Calculated properties

Experimentally, Mn0.5Cd0.5S (alloy) has an optical gap of 2.24 eV (powder, direct-gap plot, (αhν)^2, diffuse reflectance Tauc plot). CdMnS₂ in P3m1, #156 was studied in LDA (remark: doubtful: the gap is so narrow that the bands may be crossed or inverted), where its theoretical band-gap energy equals 0.03 eV.